DFT results

crystal  symmetry  system  functional  remark  result
beta-Si3N4  P63/m  N on Si's site, net spin 1 μB at charge 0 and 0 μB at charge -1, in a metastable form at charge -1  DD-r2SCAN  -  transition level above valence band (0/-1) 2.88 eV; transition level below conduction band (0/-1) 4.07 eV
N2 substituting for S in freestanding monolayer 2H-MoS2  -  -  rev-vdW-DF2  the same atoms are lower as another defect; such values missed their lab check  transition level above valence band (+1/0) 0.16 eV; transition level below conduction band (+1/0) 1.56 eV; transition level relative to the vacuum level (+1/0) -6.00 eV; transition level above valence band (0/-1) 1.64 eV; transition level below conduction band (0/-1) 0.09 eV; transition level relative to the vacuum level (0/-1) -4.52 eV
InGaZnO4  #10  N in an interstitial position, cation-ordered cell, M = 1 μB at charge +2, M = 2 μB at charge +1, metastable structure in charge state +2  DD-r2SCAN  one charge is never the lowest (negative U)  transition level above valence band (+2/+1) 1.09 eV; transition level below conduction band (+2/+1) 3.00 eV
I on S's site in free-standing monolayer 1T-SnS2  -  -  r2SCAN+rVV10  depends on the cell's size; such values missed their lab check  transition level above valence band (0/-1) 2.10 eV; transition level below conduction band (0/-1) -0.15 eV; transition level relative to the vacuum level (0/-1) -5.01 eV